DFT results

[HISS] Sn on Ga's site with added F near the interface of amorphous SiO2 on amorphous InGaZnO4 (model 2), 3.9 Å into the amorphous InGaZnO4 from interface 1 (remark: one site in one model; shallow levels aren't counted): stable charge across the gap of amorphous InGaZnO4 = 0.00 e